{"compound": "Cl2 adsorbed on the clean In0.5Ga0.5As(110) surface", "system": "adsorbed without dissociation, 0.69/nm²", "method": "rev-vdW-DF2//r2SCAN+rVV10", "remark": "the same calculation in r2SCAN+rVV10 missed its lab check; the alloy is an ordered stand-in; at best metastable, as a reacted form is lower in r2SCAN+rVV10", "Ead (negative values indicate attraction to the surface) [eV]": -0.78}
{"compound": "O vacancy near the interface of nitrided SiO2 on 4H-SiC(11-20)", "system": "site in the amorphous SiO2 film, 0.6 Å off interface 1, CN = 2 (Si)", "method": "TASK", "remark": "one site in one model; the defect moves or rebonds away from this site; the same calculation in HSE06 missed its lab check", "effective correlation energy U (negative for negative-U behavior), charge state -1 [eV]": -1.95}